DFT results

1. Sn on Se's site in free-standing monolayer 2H-MoSe2: dielectric-dependent range-separated hybrid r2SCAN (remark: a charge is only barely stable) stable charge state at midgap Fermi level 0.00 e, highest thermodynamically stable charge state 1 e, minimum stable charge state -2 e
2. Ti_W-V_S defect pair in a free-standing 2H-WS$_{2}$ monolayer: r2SCAN+rVV10 stable charge state at midgap Fermi level -1 e
3. extra Mo atom at an in-layer interstitial site of free-standing ML 2H-MoS$_{2}$ at 2% tensile biaxial strain: rev-vdW-DF2 stable charge state at midgap Fermi level 0.00 e
4. Si adatom on a freestanding 2H-WSe$_{2}$ monolayer: HSE06 stable charge state at midgap Fermi level 0.00 e, highest thermodynamically stable charge state 2 e, minimum stable charge state 0.00 e